Calculated properties

- MoO3, sheet, -1.5% biaxial strain in its plane: PBEsol (remark: doubtful) distance from Mo to its farthest first-shell neighbor 2.059 Å
- Nb2WMoS8 [Pmm2], biaxially strained by +3% in the (010) plane: r2SCAN+rVV10 distance from Mo to its farthest first-shell neighbor 2.466 Å, strain component in the direction normal to (010) -1.704 %
- WMo2S6 [Cm], ε_[010] = -1.5%, uniaxial: PBE+D3(BJ) distance from Mo to its farthest first-shell neighbor 2.412 Å, average lateral strain 0.318 %
- Ta2WMo2 [Fmmm]: PBEsol distance from Mo to its farthest first-shell neighbor 3.202 Å
- Cr3WMo2N6 [Cm], ε_[010] = -1%, uniaxial: PBEsol distance from Mo to its farthest first-shell neighbor 2.173 Å, average lateral strain 0.241 %
- ordered W0.25Mo0.75O3 [Pm], biaxially strained by +2.4% in the (001) plane: rVV10 distance from Mo to its farthest first-shell neighbor 2.262 Å, strain component in the direction normal to (001) -3.361 %
- MnMoO4 [Cmmm]: LDA distance from Mo to its farthest first-shell neighbor 1.979 Å
- Mo7CrN8 [Pmm2], biaxially strained by -1.2% in the (001) plane: PBEsol distance from Mo to its farthest first-shell neighbor 2.201 Å, strain component in the direction normal to (001) 0.832 %
- ScHfMo2Ga2 [Amm2]: PBEsol distance from Mo to its farthest first-shell neighbor 3.091 Å
- ordered W0.25Mo0.75Te2 [Imm2], ε_[100] = -0.75%, uniaxial: rev-vdW-DF2 distance from Mo to its farthest first-shell neighbor 2.736 Å, average lateral strain 0.143 %
- SnMoS4 [P21/m], biaxially strained by -1% in the (001) plane: PBE+D3(BJ) distance from Mo to its farthest first-shell neighbor 2.898 Å, strain component in the direction normal to (001) 0.792 %
- ordered W0.5Mo0.5Te2 [P21/m], biaxially strained by -1.6% in the (001) plane: PBE+D3(BJ) distance from Mo to its farthest first-shell neighbor 2.826 Å, strain component in the direction normal to (001) 2.787 %
- ordered W0.5Mo0.5O3 [Cmm2]: r2SCAN distance from Mo to its farthest first-shell neighbor 1.787 Å
- ordered W0.6Mo0.4Si2 [Fmmm], ε_[100] = +4.5%, uniaxial: PBEsol distance from Mo to its farthest first-shell neighbor 2.690 Å, average lateral strain -0.530 %
- MoAg [Cmmm], -1.6% biaxial strain in the (100) plane: r2SCAN distance from Mo to its farthest first-shell neighbor 3.063 Å, strain component in the direction normal to (100) 2.702 %
- ordered W0.75Mo0.25O3 [Pmm2], biaxially strained by -1.5% in the (001) plane: PBEsol distance from Mo to its farthest first-shell neighbor 1.872 Å, strain component in the direction normal to (001) 1.529 %